According to r2SCAN+rVV10, rutile-phase TiO2 containing 1 Mg in place of Ti and 1 vacant O site per 8 formula units (most stable configuration found, (110)-oriented film coherently strained on RuO2, P1 symmetry, ideal rutile axes with a ≤ b) (remark: not checked against measurements; for one orientation of the dopants; undoped rutile TiO2 comes out much too soft; includes local shifts around the defects) has an average a-axis polar displacement of titanium atoms of 0.003 Å, an average Ti polar off-centering along b of 0.003 Å and an avg. Ti polar shift ∥ c of 0.130 Å.

According to r2SCAN+rVV10//rev-vdW-DF2, SiH3 adsorbed on Mo(110) precovered with 4.5 N(CH3)2 per nm² (1.12 nm² cell) (remark: the same calculation in rev-vdW-DF2 missed its lab check on clean surfaces; the layer rearranges into a higher form than its reference, and a lower one may exist) has a formation energy w.r.t. SiH4(g) + H2(g) of -1.76 eV and a shift in adsorption energy vs. the clean surface (positive if weaker) of 0.61 eV.

According to HSE06 on r2SCAN geometries, an In atom (bonded to 5 O; 3.97 Å from the defect) at an O vacancy (charge 0; the missing O was bonded to 1 In, 1 Ga and 1 Zn; nearest metals Zn at 1.3 Å, Ga at 2.0 Å, In at 2.4 Å, Ga at 3.2 Å and Ga at 3.5 Å) in amorphous InGaZnO4 generated with a cooling rate of 270 K/ps (remark: such values missed their lab check, which had only other elements; a learned potential made the glass) has a ¹¹⁵In nuclear quadrupole coupling constant (C_Q) of 319 MHz.

At the DFT (PBEsol) level, the band of the bend of OH bonded to two Hf (the highest in wavenumber of 4 such; one mode per cell) at the reacting site before the step (O)2HfCl2* + H2O → (O)2HfCl(OH)* + HCl (earlier: HfCl4 binds at O-H and loses Cl as HCl, then the grafted group loses Cl as HCl to another O-H) on hydroxylated m-HfO2(-111) surface (OH coverage: 2.3 nm⁻² terminal, 2.3 nm⁻² bridging) (1.3 nm² supercell) (remark: such values missed their lab check in r2SCAN+rVV10) shows a harmonic wavenumber of 1121 cm^-1.

At the DFT (r2SCAN) level, the Ta interstitial in α-Al2O3 (No. 167) (charge state +3) (remark: such values missed their lab check, which had only other elements) shows an Al 2p initial-state CLS (binding-energy scale, perfect-crystal reference) of one atom at a distance of 1.3 Å from the defect centre of 1.60 eV, an initial-state contribution to the Al 2p XPS binding-energy shift from the pristine crystal, averaged over 3 atoms 3.1 Å from the defect centre of 1.17 eV, an Al 2p initial-state CLS (binding-energy scale, perfect-crystal reference) of one atom at a distance of 3.6 Å from the defect centre of 1.25 eV and an Al 2p initial-state CLS (binding-energy scale, perfect-crystal reference) of one atom at a distance of 3.7 Å from the defect centre of 0.08 eV.

According to r2SCAN with HSE06 band edges, substitutional La on the C site in 3C-SiC (No. 216) (Δμi = 0 for all elements, relative to the elemental phases) (remark: not converged with the cell's size; an unsure finite-size correction; not checked against measurements) has a formation energy for EF in the middle of the band gap of 10.28 eV and a most stable charge state with the Fermi level at midgap of 2 e.

According to RPBE + harmonic transition-state theory on rescaled r2SCAN geometries and vibrations, H hopping between interstitial positions in hexagonal Hf (No. 194) (quantum tunneling not included, direction of highest diffusivity, approximately isotropic, H2 pressure of 1 bar, extrapolated from the dilute limit neglecting compound formation) (remark: the same calculation in r2SCAN missed its lab check on activation energies) has a log₁₀ of the permeability Φ (atoms m⁻¹ s⁻¹) at 400 °C of 17.6 and a log₁₀ of the permeability Φ (atoms m⁻¹ s⁻¹) at 800 °C of 18.3.

According to DFT (r2SCAN), the Ta_Cu + H_i defect complex in cubic Cu (No. 225) (cell with 108 lattice sites, defect–defect distance 1.91 Å, 3 bridging host atoms, H 3-fold coordinated to Cu) (remark: not checked against measurements) has an Eb (positive if bound) of -0.059 eV.